1. Fe3Ir3Ga2B (Fmm2): r²SCAN+rVV10 theoretical density 12.88 g/cm3, formation energy with respect to competing phases 155 meV atom⁻¹, cohesive energy of the solid 5.74 eV atom⁻¹, DOS at the Fermi level 0.35 per eV per atom